{"compound": "P63mc GaN(10-10) on C2/m AlNbO4(001)", "method": "r2SCAN+rVV10", "work of separation [J m-2]": 1.24, "shortest interatomic distance across the interface [Å]": 1.96, "interfacial dipole energy [eV]": 0.509}
{"compound": "monolayer PtSSe stacked on monolayer phosphorene", "method": "r2SCAN+rVV10 with HSE06 band edges", "remark": "this method failed a lab check: barrier for holes", "valence-band edge of phosphorene above that of PtSSe [eV]": 0.583}
{"compound": "CaCo2O4", "space_group": "P21/m", "method": "r2SCAN", "net magnetic moment μ [μB per atom]": 0.00}
{"compound": "HfTaC2", "space_group": "Fd-3m", "method": "r2SCAN", "strain ε of the best symmetry-retaining coincidence lattice with AlN(0001) [%]": 3.3, "smallest commensurate supercell area on AlN(0001) with strain ≤ 2% [Å²]": 109, "in-plane strain for the best simple symmetry-conserving match to (0001)-oriented AlN [%]": 3.3, "lattice mismatch strain with the AlN(0001) substrate at the best simple match [%]": 3.3}